Computed values

| crystal | symmetry | method | result |
|---|---|---|---|
| In3Ag4Mg2 | R-3m | DFT (r2SCAN) | principal component of the electric field gradient at the magnesium site 1.15 ×10²¹ V/m²; EFG asymmetry parameter η at the Mg site 0.00; abs(CQ) for Mg 5.52 MHz; highest nuclear quadrupole resonance frequency of magnesium 1.65 MHz |
| CrRb2Se3 | Cmcm | hybrid DFT (HSE06) | calculated Eg (one spin channel) 2.64 eV |
| Pb2Ac2O7 | Fd-3m | DFT (r2SCAN) | volume per atom 16 Å^3/atom |
| Ba3YHf2O9 | P-3m1 | DFT (r2SCAN) | μ_0M_s 0.050 T; spin polarization at the Fermi level -93 % |
| V5Ge3C | P6_3/mcm | DFT (r2SCAN) | total magnetic moment per atom 0.0 μB/atom |
| Ta2MoCr | P4/mmm | DFT (r2SCAN) | unscreened plasma frequency 5.89 eV; rms Fermi velocity ⟨v_F²⟩^(1/2) 4.89 ×10⁵ m/s; ρλ 7.66 ×10⁻¹⁶ Ω m²; min. plasma freq. 4.44 eV; maximum plasma energy ħω_p 6.50 eV; ρ × λ (best axis) 6.25 ×10⁻¹⁶ Ω m² |
| TaCrBiO6 | Cmm2 | hybrid DFT (HSE06) | highest Cr on-site moment magnitude within atom-centered spheres 2.45 Bohr magnetons |
| Zn3Cu2Ti | P4/mmm | DFT (r2SCAN) | Im ε_inter at ħω = 3 eV 14; Im ε_inter at ħω = 5 eV 7.4 |